First-principles data

hexagonal GeSb2Te4 [R-3m] was studied in r2SCAN+D4, where its net magnetic moment μ equals 0.00 μ_B/atom.
Sc6InSe2S7 [C2/m] was studied in r²SCAN, where its net magnetic moment μ equals 0.00 μ_B/atom.
Within r2SCAN+rVV10, Ag2CdSnSe2S2 [P2/m] is found to have a net magnetic moment μ of 0.00 μ_B/atom.
Within r²SCAN, Kurrol's salt (sodium metaphosphate) [P21/c] is found to have a net magnetic moment μ of 0.00 μ_B/atom.
NiRuSi2 [P21] was studied in r²SCAN, where its net magnetic moment μ equals 0.00 μ_B/atom.
Within HSE, zinc orthostannate (Zn2SnO4) [R-3] is found to have a net magnetic moment μ of 0.00 μ_B/atom.
Within r²SCAN, LaThIrPt5Ga [Cm] is found to have a net magnetic moment μ of 0.00 μ_B/atom.
Zr21Si6C6N22 [R-3m] was studied in r²SCAN, where its net magnetic moment μ equals 0.00 μ_B/atom.
Within GGA-PBEsol, LaY3Hf2Ta2N10 [Pm] is found to have a net magnetic moment μ of 0.00 μ_B/atom.
CsNi5Ge3 [P4/mmm] was studied in r2SCAN+rVV10, where its net magnetic moment μ equals 0.00 μ_B/atom.
Within r²SCAN, Ir2Be2Zn [P4/mbm] is found to have a net magnetic moment μ of 0.00 μ_B/atom.
Within r²SCAN, Ta19Nb4TlBi [P4mm] is found to have a net magnetic moment μ of 0.00 μ_B/atom.
Mg7Zn3Ni5O15 [P1] was studied in HSE (remark: the magnetic order is undecided), where its net magnetic moment μ equals 0.00 μ_B/atom.
Ti2Tl2C [P-3m1] was studied in r2SCAN+rVV10, where its net magnetic moment μ equals 0.00 μ_B/atom.
Within r²SCAN, YPd2 [I4/mmm] is found to have a net magnetic moment μ of 0.00 μ_B/atom.
Y3NbN4 [Cmmm] was studied in r²SCAN, where its net magnetic moment μ equals 0.00 μ_B/atom.
Within r²SCAN, Tc3CoGe4 [R3] is found to have a net magnetic moment μ of 0.00 μ_B/atom.
NiAu11Tl5GeAs4P8 [Pm] was studied in LDA, where its net magnetic moment μ equals 0.00 μ_B/atom.
Within r²SCAN, Gd2Co2I [P63/mmc] (remark: the magnetic order is undecided) is found to have a net magnetic moment μ of 0.00 μ_B/atom.
Li6InN3 [Cc] was studied in r²SCAN, where its net magnetic moment μ equals 0.00 μ_B/atom.
Ni2Sn5 [I4/mmm] was studied in LDA, where its net magnetic moment μ equals 0.00 μ_B/atom.
Within r2SCAN+U+rVV10, copper(I) oxide (Cu2O) [Ima2] is found to have a net magnetic moment μ of 0.00 μ_B/atom.
Within r²SCAN, K3WS4 [Pnma] is found to have a net magnetic moment μ of 0.00 μ_B/atom.
Within r2SCAN+rVV10, Tl5Cu4Sc10Se4S16 [P2/m] is found to have a net magnetic moment μ of 0.00 μ_B/atom.